Calculated properties

Task: estimate the r²SCAN+rVV10 result for AlSe in P6_3/mmc (temperature: 300, grain: 20).
Answer: lattice thermal conductivity along [001] at 300 K obtained by solving the BTE with r2SCAN force constants 1.99 W m-1 K-1

Q: What does r²SCAN+rVV10 give for BaPb3Te4 in R-3m (temperature: 300)?
A: The lattice thermal conductivity along [001] at 300 K obtained by solving the BTE with r2SCAN force constants is 0.83 W m-1 K-1.

Q: What does r²SCAN+rVV10 give for Mg2HgTe3 in Imm2 (temperature: 300)?
A: The lattice thermal conductivity along [001] at 300 K obtained by solving the BTE with r2SCAN force constants is 1.58 W m-1 K-1.

Task: estimate the r²SCAN result for chalcopyrite ZnSnAs2 in I-42d (temperature: 300).
Answer: lattice thermal conductivity along [001] at 300 K obtained by solving the BTE with r2SCAN force constants 18.13 W m-1 K-1
In the lab, it shows a thermal conductivity of 7.4 W/(m K) (298 K).

Task: estimate the r²SCAN result for Mg2GaSbO6 in R3 (temperature: 300).
Answer: lattice thermal conductivity along [001] at 300 K obtained by solving the BTE with r2SCAN force constants 10.31 W m-1 K-1

Q: What does r²SCAN give for Na2Sr2Si5O13 in P-1 (temperature: 300)?
A: The lattice thermal conductivity along [001] at 300 K obtained by solving the BTE with r2SCAN force constants is 1.69 W m-1 K-1.

Q: What does r²SCAN+rVV10 give for ordered InAs0.25P0.75 in I-42m (temperature: 300)?
A: The lattice thermal conductivity along [001] at 300 K obtained by solving the BTE with r2SCAN force constants is 37.11 W m-1 K-1.

Q: What does r²SCAN give for Ga2SiO5 in Pnnm (temperature: 300)?
A: The lattice thermal conductivity along [001] at 300 K obtained by solving the BTE with r2SCAN force constants is 6.03 W m-1 K-1.

Q: What does r²SCAN give for Sr3AlO4F in I4/mcm?
A: The lattice thermal conductivity along [001] at 300 K obtained by solving the BTE with r2SCAN force constants is 1.77 W m-1 K-1.

Task: estimate the r²SCAN result for Hf3SnO8 in P1 (temperature: 300, grain: 20).
Answer: lattice thermal conductivity along [001] at 300 K obtained by solving the BTE with r2SCAN force constants 5.89 W m-1 K-1

Q: What does r²SCAN+rVV10 give for CdBe4Te5 in I-4 (temperature: 300)?
A: The lattice thermal conductivity along [001] at 300 K obtained by solving the BTE with r2SCAN force constants is 11.40 W m-1 K-1.

Task: estimate the r²SCAN result for AgMg2InS4 in Pmn21 (temperature: 300).
Answer: lattice thermal conductivity along [001] at 300 K obtained by solving the BTE with r2SCAN force constants 2.47 W m-1 K-1

Q: What does r²SCAN give for ordered Mg0.4Cd0.2Zn0.4Se in C2 (temperature: 300)?
A: The lattice thermal conductivity along [001] at 300 K obtained by solving the BTE with r2SCAN force constants is 6.98 W m-1 K-1.

Q: What does r²SCAN give for MgGeTeO6 in P4_2nm (temperature: 300)?
A: The lattice thermal conductivity along [001] at 300 K obtained by solving the BTE with r2SCAN force constants is 26.14 W m-1 K-1.

Task: estimate the r²SCAN result for ordered Mg0.8Hg0.2S in Cmc2_1 (temperature: 300).
Answer: lattice thermal conductivity along [001] at 300 K obtained by solving the BTE with r2SCAN force constants 5.19 W m-1 K-1

Task: estimate the r²SCAN result for ordered Mg0.5Cd0.5Se in Pna2_1 (temperature: 300).
Answer: lattice thermal conductivity along [001] at 300 K obtained by solving the BTE with r2SCAN force constants 5.23 W m-1 K-1